Simulation summary

With PBEsol, we obtain for the band of the Si-O stretch of OH bonded to Si (mixed with the motion of the slab's own bonds; 3 modes per cell) at the reacting site after the step Al-O-H* + HfCl4 → Al-O-HfCl3* + HCl (earlier: AlMe3 monomer binds at O-H and loses Me as CH4, then H2O replaces the grafted group's Me with OH, releasing CH4 (twice)) on Q³ α-cristobalite SiO₂(101) surface (4.9 SiOH nm⁻²) (1.6 nm² supercell) (remark: not checked against measurements; the product may have lower forms; rough, from few k-points) a sum of the two in-plane components of the infrared intensity per cell of 180 km/mol.